Computed values

BaMgIn3 [I4mm] by HSE06 -> mean atomic volume 29.7 Å3/atom
LiYSe2 [P3m1] by MS2 -> heat of formation -1.81 eV atom⁻¹
Cd3Hg2S5 [R3m], -2% uniaxial strain along [0001] by SevenNet-l3i5+D3(BJ) (machine-learned potential) -> E(ε) − E(0) 1.597 meV/atom, longitudinal stress in uniaxial tension (+) or compression (−) -0.963 GPa
LiFeCl4 [I-4] by HISS (remark: doubtful: it relaxed to a cell whose proportions differ from the given one's by over 8%) -> magnetic moment 0.83 μB/atom
ordered CdSe0.5Te0.5 [R3m] by ωB97X -> computed Eg (direct) 4.962 eV
V2Pt [Fmmm] by PBEsol -> mean atomic volume 13.7 Å3/atom
LiCdPO4 [I-4] by PBEsol -> Debye temperature derived from elastic moduli 327.6 K
NaLaSe2 [R-3m] by PBEsol -> computed Eg (direct) 2.571 eV
RuPt5 [C2/m] by BEEF-vdW -> density of states within about 0.2 eV of the Fermi energy 1.572 states/eV per atom
Au2HgGeTe4 [I-42m], uniaxially strained by +0.5% along [100] by r2SCAN -> lowest zone-center optical phonon frequency (negative if imaginary) 10.56 cm-1
CuBiOTe [P4/nmm], uniaxially strained by +1.5% along [100] by HSEsol+SOC -> mean atomic volume 19.0 Å3/atom
KCaI2Br [P1], ε_biax = +2% in the (001) plane by r2SCAN -> mean atomic volume 43.0 Å3/atom
ZnZr [P4/nmm] by r2SCAN -> heat of formation -0.19 eV atom⁻¹
ordered GaTe0.5S0.5 [P-3m1], sheared by +4.5% between the [1-100] and [0001] axes by r²SCAN+D3(BJ) -> E(ε) − E(0) 1.580 meV/atom, σ_shear 0.355 GPa
Mg2TiSnO6 [R3] by HSE06+BSE -> binding energy of the first direct exciton 0.812 eV, excitation energy of the lowest-lying bright excitonic state 4.134 eV, refractive index at 589 nm including excitonic effects 2.120
Zn4NiAu [P4/mmm] by MACE-MPA-0 (machine-learned potential) -> mean atomic volume 14.2 Å3/atom
Hf3SiC [Pm-3m] by PBEsol -> volumetric mass density 11.39 g/cm3, nearest-neighbor distance averaged over all atoms 2.370 Å, a-axis lattice constant 4.377 Å, average Hf-site bond length (2 nearest neighbors) 2.189 Å
Ti2PSe2 [C2/m] by PBEsol -> density of states within about 0.4 eV of the Fermi energy 0.394 states/eV per atom
MnPtF6 [R-3], +3% uniaxial strain along [11-20] by PBEsol -> ω_max(Γ) of the simulation cell 545.1 cm-1, largest on-site spin moment 3.902 Bohr magnetons, E(ε) − E(0) 1.057 meV/atom, longitudinal stress in uniaxial tension (+) or compression (−) 0.844 GPa
Hf2ZrTaTi8 [C2/m] by AM05 -> density of states within about 0.4 eV of the Fermi energy 1.196 states/eV per atom
barium aluminum niobate [Fm-3m] by PBEsol (remark: without LO-TO splitting) -> ω_max(Γ) 760 cm-1
AlB2-type zirconium diboride [P6/mmm] by LDA (remark: without LO-TO splitting) -> ω_max(Γ) 799 cm-1
layered lithium niobite, ε_biax = -1% in the (10-10) plane by SOGGA -> computed band gap 1.58 eV
VMnZn [I4mm] by MACE-MPA-0 (machine-learned potential) (remark: without LO-TO splitting) -> ω_max(Γ) 270 cm-1